DFT results

- Co3Cu4 (I4mm), (100)-oriented surface, 6.2 Å film: r²SCAN+rVV10 (remark: doubtful: it includes the strain energy of another functional's geometry) specific surface energy 2.42 J m-2